Crystal	System	Theory	Remark	Result
hydroxylated m-HfO2(-111) (2.3 terminal OH/nm², 2.3 bridging OH/nm²)	reaction Mo(CO)6 → MoC6O6* (in which the surface's O-H bond parts), 1.31 nm² supercell, gas pressure 10 Pa	transition-state theory on optB88-vdW//r2SCAN+rVV10	r2SCAN+rVV10 missed its lab check on sticking probabilities	Arrhenius activation energy for reaction from the adsorbed state (250 °C) 0.56 eV; log10 of the first-order rate constant for reaction of the adsorbed species, in s⁻¹, at 250 °C 6.3; log10(k_−1/s⁻¹) for the reverse step at 250 °C 7.4; log10 of the forward turnover frequency in s⁻¹ at 250 °C, neglecting the reverse reaction 0.3
bare W(110)	reaction Hf(MeCp)2Me2 → C14H19Hf* + H* (by C-H scission; Hf(MeCp)2Me2 = dimethylbis(methylcyclopentadienyl)hafnium) at a full inhibitor layer of acetic acid (bound by AcOH → C2H3O2* + ½ H2; 7.4 per nm²), less one molecule per cell,, 1.48 nm² cell, gas at 10 Pa	transition-state theory on rev-vdW-DF2//r2SCAN+rVV10	not checked against measurements; its electronic state is in doubt; with estimated vibrations	Arrhenius activation energy for reaction from the adsorbed state (250 °C) 2.32 eV; log10 of the first-order rate constant for reaction of the adsorbed species, in s⁻¹, at 250 °C -11.0